[rev-vdW-DF2//r2SCAN+rVV10] α-cristobalite SiO2(101) with 4.9 single silanols per nm², reaction Sn-O-H* + SiH(NMe2)3 → Sn-O-SiH(NMe2)2* + HNMe2 (next cycle's ligand exchange; following O-H* + SnCl4 → O-SnCl3* + HCl and then O-SnCl3* + H2O → O-SnCl2(OH)* + HCl and then O-SnCl2(OH)* + H2O → O-SnCl(OH)2* + HCl and then O-SnCl(OH)2* + H2O → O-Sn(OH)3* + HCl; the grafted Sn is bonded to one O and one OH of the surface), 1.63 nm² cell (remark: not checked against measurements; includes a rearrangement of the surface; the starting surface has a lower form): E_ads before reaction (negative = bound) = -1.03 eV